| Crystal | Space group | Case | Functional | Remark | Formation energy [eV] |
|---|---|---|---|---|---|
| Rb2LaBiS4 | P2/m | neutral Bi-on-La antisite, 32-atom cell, from the pure elements | GGA-PBEsol | - | 4.38 |
| ZrNbSe2Te2 | P2/m | neutral Te vacancy, 24-atom cell, from the pure elements | optB88-vdW | doubtful: it includes the strain energy of another functional's geometry | 2.21 |
| Zr5Pb3 | P63/mcm | neutral interstitial H, 32-atom cell, Pb-rich | r2SCAN meta-GGA | - | -0.29 |
| CsCuZrSe3 | Cmcm | neutral Zr monovacancy, 36-atom cell, from the pure elements | vdW-DF-cx | doubtful: it includes the strain energy of another functional's geometry | 6.37 |
| Ag2Zn5Al | I4/mmm | neutral Ag antisite on the Al site, 32-atom cell, from the pure elements | r2SCAN+SOC | - | -0.40 |
| MnHfF6 | Fm-3m | neutral Mn antisite on the Hf site, 32-atom cell, from the pure elements | HSE06 hybrid DFT | doubtful: it includes the strain energy of another functional's geometry | 7.90 |
| Ti4Nb3N7 | C2/m | neutral N monovacancy (site 4 of 4), 42-atom cell, from the pure elements | r2SCAN meta-GGA | - | 2.58 |
| Y3PtAuAgIn3 | P3 | neutral Pt self-interstitial, 27-atom cell, from the pure elements | HSE06 hybrid DFT | doubtful: it includes the strain energy of another functional's geometry | 0.82 |
| HfGaAl2 | I4/mmm | neutral Hf vacancy, 36-atom cell, from the pure elements | r2SCAN meta-GGA | - | 3.15 |
| iridium | C2/m | neutral interstitial N, 27-atom cell, from the pure elements | HSE06 hybrid DFT | doubtful: it includes the strain energy of another functional's geometry | 2.90 |
| NaCaLuH6 | P-6 | neutral Na antisite on the Lu site, 54-atom cell, from the pure elements | MS0 | doubtful: it includes the strain energy of another functional's geometry | 7.41 |
| HfNi4P2 | P42/mnm | neutral P vacancy, 28-atom cell, from the pure elements | AM05 | doubtful: it includes the strain energy of another functional's geometry | 3.79 |
| Ni3AgAl4 | P4/mmm | neutral Ni antisite on the Ag site, 32-atom cell, from the pure elements | r2SCAN+rVV10 | - | -0.62 |
| Sc3Ir2NiSn3 | P31m | neutral Sc-on-Ir antisite, 27-atom cell, from the pure elements | r2SCAN meta-GGA | doubtful | 2.22 |
| Fe2Pt3Ni3 | Pmmm | neutral Pt-on-Ni antisite (site 3 of 3), 32-atom cell, from the pure elements | PET-OMat-S (machine-learned potential) | - | 0.16 |
| Nb3W3Mo2 | Immm | neutral interstitial N, 32-atom cell, from the pure elements | r2SCAN meta-GGA | - | -0.45 |